{"compound": "Ba2LuBiO6", "space_group": "R-3", "system": "Sn substituting for Bi, 1 in 4", "method": "vdW-DF-cx", "net spin moment of the cell [μB]": 1, "largest spin moment on one atom [μB]": 0.094}
{"compound": "rhombohedral RbCrC₂O₆", "space_group": "#148", "system": "B_C center, 1-in-8 replacement", "method": "r2SCAN+rVV10", "substitution energy [eV]": -1.6}
{"compound": "tetragonal Hg₃SeTe₂", "space_group": "#119", "system": "(100)-oriented surface, 4.5 Å slab", "method": "rSCAN", "remark": "doubtful: it includes the strain energy of another functional's geometry", "surface energy [J/m²]": 0.1}
{"compound": "K2AuSb", "space_group": "Cmcm", "system": "Mg substituting for Au, 1 in 8", "method": "HSE", "calculated widest gap near the Fermi level [eV]": 1.186, "calculated gap between filled and empty levels [eV]": 0.000}
{"compound": "monoclinic Mg₂CdZn₄O₇", "space_group": "#8", "system": "neutral Fᵢ center, 28-atom supercell", "method": "HSE", "calculated widest gap near the Fermi level [eV]": 2.507, "calculated gap between filled and empty levels [eV]": 0.000, "net spin moment of the cell [μB]": 1, "largest spin moment on one atom [μB]": 0.222}
{"compound": "SrPdAg", "space_group": "Imma", "method": "HSE12", "density of states within about 0.4 eV of the Fermi level [states/eV per atom]": 0.244}
{"compound": "orthorhombic InGaAlSb₃", "space_group": "#38", "system": "(010)-oriented surface, 8.7 Å slab", "method": "HSE", "calculated band gap [eV]": 0.0}
{"compound": "CaScZnGa", "system": "(110)-oriented film, ca. 7 Å thick, outermost calcium exchanged for magnesium", "method": "HSE", "work function [eV]": 4.0}
{"compound": "tetragonal Pt₃Pd₂", "space_group": "#139", "system": "(110)-oriented surface, 5.8 Å slab", "method": "r2SCAN+SOC", "surface energy [J/m²]": 2.0}
{"compound": "L21 MnCo₂Si", "method": "WC", "density of states within about 0.4 eV of the Fermi level [states/eV per atom]": 0.371, "spin polarisation near the Fermi level [%]": 65.18, "largest spin moment on one atom [μB]": 2.843, "measured": "ordered moment 3.57 μB (Heusler, for Mn)"}
{"compound": "cubic Np₄SO₃", "space_group": "#221", "system": "Se_S center, 1-in-4 replacement", "method": "r²SCAN", "remark": "doubtful: it includes the strain energy of another functional's geometry", "substitution energy [eV]": 2.0}
{"compound": "monoclinic TaWMo₃S₁₀", "space_group": "#8", "system": "isolated sheet, 2 ML", "method": "HSE12s", "density of states within about 0.2 eV of the Fermi level [states/eV per atom]": 0.195}
{"compound": "orthorhombic BaPtIn₂", "space_group": "#63", "system": "(001)-oriented surface, 12.0 Å slab", "method": "r²SCAN", "surface energy [J/m²]": 0.8}
{"compound": "monoclinic Ag₂CdGeSe₃Te", "space_group": "#8", "system": "(010)-oriented surface, 12.6 Å slab", "method": "r2SCAN+SOC", "remark": "doubtful: it includes the strain energy of another functional's geometry", "surface energy [J/m²]": 0.4}
{"compound": "PtCoCu2Al4", "space_group": "I4/mmm", "method": "r²SCAN", "density [g/cm³]": 7.872, "mean distance to the nearest neighbour [Å]": 2.559, "lattice constant a [Å]": 5.964, "lattice constant c [Å]": 5.800, "mean distance from Cu to its 8 nearest neighbours [Å]": 2.559, "mean distance from Co to its 8 nearest neighbours [Å]": 2.559}
{"compound": "trigonal Ca₂Al₂Se₅", "space_group": "#164", "system": "neutral V_Ca center, 36-site supercell, all Δμ = 0 relative to the elemental phases", "method": "rev-vdW-DF2", "formation energy [eV]": 5.9}